First-principles data

## Fr2AuCl5 (P4/mmm)
HSE06 results
remark: doubtful: it relaxed to a cell whose proportions differ from the given one's by over 8%
theoretical smallest direct gap: 1.371 eV
shear modulus (Hill average): 3.10 GPa
Young's modulus (Hill average): 8.36 GPa
elastic constant C11: 21.64 GPa
elastic constant C12: 1.96 GPa
elastic constant C13: 3.26 GPa

## MgPdAgIn (F-43m)
PBEsol results
volume: 17 Å³/atom

## In2Al2P3Sb (Cm)
r2SCAN results
formation energy: -0.4 eV/atom

## Ti2TaMo3 (P3m1)
PBEsol results
volume: 16 Å³/atom

## Cu2CdSnTeS3 (Cm)
HISS results
volume: 23 Å³/atom

## PtSnSeS2 (C2/m), ε_biax = -2.25% in the (010) plane
optB88-vdW results
energy relative to the unstrained cell: 4.120 meV/atom
mean in-plane stress, positive in tension: -1.214 GPa

## GdVO4 (P2/c), on the lattice of GdTaO4
HSE06 results
largest spin moment on one atom: 6.953 μB

## Sc3Zr (Pmm2)
r2SCAN results
formation energy: 0.0 eV/atom

## KAuO2 (Cmcm), ε_biax = +1.5% in the (001) plane, all other strains zero
DSH results
theoretical smallest direct gap: 5.795 eV

## CdSiS3 (R-3)
rVV10 results
hole mass (harmonic mean over directions): 0.674 m_e
shear modulus (Hill average): 18.35 GPa
Young's modulus (Hill average): 50.79 GPa
elastic constant C11: 143.6 GPa
elastic constant C12: 70.48 GPa

## Ni8LiCu3 (P-3m1)
PET-OMat-S (machine-learned potential) results
volume: 11 Å³/atom

## ScHfAl (P4/nmm)
HSEsol+SOC results
volume: 22 Å³/atom